Calculated properties

Sc4NiPt2Zn [R-3m], (0001) face, Sc termination above Pt | DFT (r2SCAN) | work function 2.76 eV
Y4RhPd3 [Pmm2], (011) face, Y termination above Pd and Rh | DFT (r2SCAN) | work function 3.38 eV
ScCo3C [Pm-3m], (111) face, C termination above ScCo3 | DFT (r2SCAN) | work function 4.44 eV
Sn5S6 [C2/m], (131) face, Sn5S6 termination above Sn5S6 | r2SCAN+rVV10 | work function 4.59 eV